First-principles data

PBEsol on HSE06 geometries run on InGaZnO4 (P2/m), Al on Ga's site next to interstitial F, Ga and Zn ordered in rows, charge +2, spin 3/2, about C1 symmetry, nucleus: O with 1 Ga at 1.91 Å and 2 Zn at 2.04 Å, 5.87 Å from the atom with the most spin finished: isotropic ¹⁷O hyperfine coupling a = -7.42 MHz, axial ¹⁷O hyperfine coupling b (A∥ = a + 2b) = -23.5 MHz, quadrupole coupling eQVzz/h of ¹⁷O = -5.39 MHz, net spin on the atom (in its Voronoi cell) = 0.456 electrons
PBEsol on HSE06 geometries run on α-quartz silicon dioxide, silicon self-interstitial, charge +3, spin 1/2, about C1 symmetry, nucleus: O with 2 Si at 1.60 to 1.62 Å, 3.28 Å from the atom with the most spin (remark: this charge is never the stable one) finished: isotropic ¹⁷O hyperfine coupling a = -6.79 MHz, axial ¹⁷O hyperfine coupling b (A∥ = a + 2b) = -2.21 MHz, quadrupole coupling eQVzz/h of ¹⁷O = -4.92 MHz, net spin on the atom (in its Voronoi cell) = 0.020 electrons
DFT-HSE06 run on zircon-type ZrSiO₄, substitutional nitrogen on the oxygen site, charge 0, spin 1/2, about Cs symmetry, nucleus: O with 1 Si at 1.63 Å and 2 Zr at 2.13 to 2.29 Å, 2.83 Å from the atom with the most spin, mean of 2 alike finished: isotropic ¹⁷O hyperfine coupling a = -7.83 MHz, axial ¹⁷O hyperfine coupling b (A∥ = a + 2b) = -3.76 MHz, net spin on the atom (in its Voronoi cell) = 0.021 electrons, net s spin on the atom (in its PAW sphere) = 0.001 electrons, net p spin on the atom (in its PAW sphere) = 0.017 electrons
DD-PBE0 on HSE06 geometries run on corundum (aluminum oxide), substitutional phosphorus on the aluminum site, charge -1, spin 1/2, about C3 symmetry, nucleus: O with 3 Al at 1.78 to 1.88 Å, 2.62 Å from the atom with the most spin, mean of 3 alike finished: isotropic ¹⁷O hyperfine coupling a = -18.6 MHz, axial ¹⁷O hyperfine coupling b (A∥ = a + 2b) = -4.23 MHz, quadrupole coupling eQVzz/h of ¹⁷O = 3.10 MHz, net spin on the atom (in its Voronoi cell) = 0.029 electrons
DFT-HSE06 run on monoclinic hafnia (P2₁/c), substitutional cobalt on the hafnium site, charge -1, spin 2, about C1 symmetry, nucleus: O with 1 Co at 2.02 Å and 2 Hf at 2.02 to 2.03 Å, 2.02 Å from the atom with the most spin finished: isotropic ¹⁷O hyperfine coupling a = -14.8 MHz, axial ¹⁷O hyperfine coupling b (A∥ = a + 2b) = -5.96 MHz, quadrupole coupling eQVzz/h of ¹⁷O = -2.03 MHz, field-gradient asymmetry η = 0.74, net spin on the atom (in its Voronoi cell) = 0.147 electrons, net s spin on the atom (in its PAW sphere) = 0.008 electrons
PBEsol on HSE06 geometries run on β-gallium(III) oxide (C2/m), gallium vacancy, charge +1, spin 1, on the Ga site with 4 O at a mean 1.84 Å, about C1 symmetry, nucleus: O with 2 Ga at 1.97 to 1.99 Å, with the most spin (remark: a lower, rearranged state exists; the state is in doubt) finished: isotropic ¹⁷O hyperfine coupling a = -13.2 MHz, axial ¹⁷O hyperfine coupling b (A∥ = a + 2b) = -56.6 MHz, quadrupole coupling eQVzz/h of ¹⁷O = -11.4 MHz, net spin on the atom (in its Voronoi cell) = 0.787 electrons
r2SCAN on HSE06 geometries run on α-quartz GeO2 (P3121), vacancy of O next to a vacancy of O, charge +1, spin 1/2, about C1 symmetry, nucleus: O with 2 Ge at 1.73 to 1.78 Å, 1.78 Å from the atom with the most spin, the higher in isotropic coupling's size of 2 such (remark: this charge is never the stable one; in a test radical the isotropic part was over 25% off the all-electron value) finished: isotropic ¹⁷O hyperfine coupling a = -74.2 MHz, axial ¹⁷O hyperfine coupling b (A∥ = a + 2b) = -8.58 MHz
r2SCAN on HSE06 geometries run on monoclinic zirconium dioxide (P2₁/c), substitutional aluminum on the zirconium site, charge +1, spin 1, about C1 symmetry, nucleus: O with 1 Al at 2.00 Å and 3 Zr at 2.13 to 2.36 Å, 2.89 Å from the atom with the most spin (remark: a lower, rearranged state exists; in a test radical the isotropic part was over 25% off the all-electron value) finished: isotropic ¹⁷O hyperfine coupling a = -3.96 MHz, axial ¹⁷O hyperfine coupling b (A∥ = a + 2b) = -3.44 MHz
DFT-HSE06 run on HfZrO₄ (HZO) (Pc), substitutional aluminum on the zirconium site, polar orthorhombic phase, Hf and Zr in alternate (001) planes, charge +1, spin 1, about C1 symmetry, nucleus: O with 1 Al at 1.95 Å, 1 Zr at 2.05 Å and 1 Hf at 2.19 Å, 2.4 Å from the atom with the most spin (remark: a lower, rearranged state exists) finished: isotropic ¹⁷O hyperfine coupling a = -16.4 MHz, axial ¹⁷O hyperfine coupling b (A∥ = a + 2b) = -9.87 MHz, quadrupole coupling eQVzz/h of ¹⁷O = -1.92 MHz, field-gradient asymmetry η = 0.58, net spin on the atom (in its Voronoi cell) = 0.156 electrons, net s spin on the atom (in its PAW sphere) = 0.005 electrons
r2SCAN on HSE06 geometries run on tetragonal STO, titanium vacancy, charge -1, spin 1/2, about C1 symmetry, nucleus: O with 2 Ti at 1.86 to 2.06 Å and 3 Sr at 2.70 to 2.84 Å, 2.9 Å from the atom with the most spin (remark: this charge is never the stable one; the state is in doubt; some of the distortion may be the host's own; in a test radical the isotropic part was over 25% off the all-electron value) finished: isotropic ¹⁷O hyperfine coupling a = -6.48 MHz, axial ¹⁷O hyperfine coupling b (A∥ = a + 2b) = -3.88 MHz
r2SCAN on HSE06 geometries run on ZnO (zinc(II) oxide), substitutional gold on the zinc site, charge 0, spin 1/2, about Cs symmetry, nucleus: O with 4 Zn at 1.98 Å, 3.23 Å from the atom with the most spin (remark: rough, as it's sensitive to the k-mesh; in a test radical the isotropic part was over 25% off the all-electron value) finished: isotropic ¹⁷O hyperfine coupling a = -7.90 MHz, axial ¹⁷O hyperfine coupling b (A∥ = a + 2b) = -1.25 MHz
r2SCAN on HSE06 geometries run on C-type yttria, oxygen divacancy (V_O–V_O), charge -1, spin 1/2, about C2 symmetry, nucleus: O with 4 Y at 2.22 to 2.30 Å, 4.54 Å from the atom with the most spin, mean of 2 alike (remark: in a test radical the isotropic part was over 25% off the all-electron value) finished: isotropic ¹⁷O hyperfine coupling a = -7.18 MHz, axial ¹⁷O hyperfine coupling b (A∥ = a + 2b) = -1.84 MHz
DFT-HSE06 run on hexagonal lanthana, substitutional fluorine on the oxygen site, charge 0, spin 1/2, on the O site with 6 La at a mean 2.73 Å, about C3v symmetry, nucleus: O with 4 La at 2.32 to 2.38 Å, 2.37 Å from the atom with the most spin, mean of 3 alike (remark: this charge is never the stable one; the defect's images may have set the spin's place) finished: isotropic ¹⁷O hyperfine coupling a = -1.11 MHz, axial ¹⁷O hyperfine coupling b (A∥ = a + 2b) = -3.24 MHz, quadrupole coupling eQVzz/h of ¹⁷O = 1.00 MHz, field-gradient asymmetry η = 0.44, net spin on the atom (in its Voronoi cell) = 0.064 electrons, net p spin on the atom (in its PAW sphere) = 0.011 electrons
r2SCAN on HSE06 geometries run on cubic indium(III) oxide, silicon–nitrogen defect pair (Si_In–N_O), charge +3, spin 1/2, on the In site with 6 O at a mean 2.19 Å, about C1 symmetry, nucleus: O with 1 Si at 1.82 Å and 3 In at 2.20 to 2.33 Å, 2.7 Å from the atom with the most spin (remark: in a test radical the isotropic part was over 25% off the all-electron value) finished: isotropic ¹⁷O hyperfine coupling a = -12.6 MHz, axial ¹⁷O hyperfine coupling b (A∥ = a + 2b) = -5.02 MHz